First-principles data

* cubic Nb6PdGa intermetallic (Pm-3, No. 200): r²SCAN mass density 8.82 g/cm3, E_hull (compound itself excluded from the hull) 43 meV/atom, E_coh 5.87 eV/atom, N(EF) 1.20 per eV per atom
* rhombohedral strontium tin telluride (SrSn3Te4) (R-3m, No. 166): r2SCAN+rVV10 formation energy per atom -0.7 eV/atom
* VW7 (R-3m): the Boltzmann equation for a metal (r2SCAN, scaled by Ziman's formula, with PBEsol's spin-orbit correction) r2SCAN Ziman electron-phonon resistivity at 77 K, SOC-corrected where applicable 0.74 uOhm cm
* Hf6In2N (P-3m1), (20-21) surface: r²SCAN E_surf 1.8 J m⁻²
* spinel Cu2GeO4 (I4_1/amd, No. 141): r²SCAN mass density 5.79 g/cm3, E_hull (compound itself excluded from the hull) 42 meV/atom, E_coh 4.47 eV/atom
* Fe6RhSi (P4/mmm): r²SCAN energy width of the hyperbolic regime 0.00 eV, chroma C* 5, lightness in CIE L*a*b* colour space 81, a* (CIE 1976 L*a*b*) 1, yellowness (b*) 5, lowest of the three principal plasma energies 4.93 eV
* Cu2ZnGeTeS3 (P1): HSE calculated minimum direct band gap 1.49 eV, bandgap calculated with spin–orbit coupling (SOC) 1.43 eV
* trigonal lithium zirconium telluride (LiZr3Te6) (P-31m, No. 162), spin-orbit: if heavy: Ziman's formula (on r2SCAN's electron-phonon coupling, with PBEsol's spin-orbit correction) (1/ρ)(dρ/dT) of the phonon-limited resistivity at 300 K in r2SCAN with any SOC correction 0.346 % per K
* hexagonal BaErAl3SiO3N4 (P6_3mc, No. 186): r2SCANh, of the electrons alone, at long wavelengths optical anisotropy Δn 0.068, refractive index 2.005
* rhombohedral Co3Al4 intermetallic (R-3m, No. 166): Meep, on r2SCAN wire-grid polarizer extinction ratio at 193 nm 23.6 dB, TM transmittance of the wire-grid polarizer at 193 nm 31 %
* orthorhombic Sc4GeS2 (Cmcm, No. 63): r²SCAN ratio of the second-largest to the largest principal plasma energy 0.92, solar absorptance of a flat surface 52 %, light transmittance τv of a layer of thickness 200 nm under daylight illumination 0.00 %, −Re(ε)/Im(ε) at a wavelength of 555 nm 0.00, reflectance (555 nm) 39 %, variation of reflectance R with polarisation at 555 nm 7 points
* hexagonal hafnium manganese germanide (Hf2Mn3Ge) (P6_3/mmc, No. 194), j: 1.05, double counting: fixed, bands: r2scan, kelvin: 600: r2SCAN+DMFT at 600 K with J = 1.05 eV and a fixed double counting, paramagnetic, with an assumed rate for phonons DMFT-calculated dc resistivity in the PM phase at 600 K 180 uOhm cm, S(600 K) from paramagnetic DMFT 1 μV/K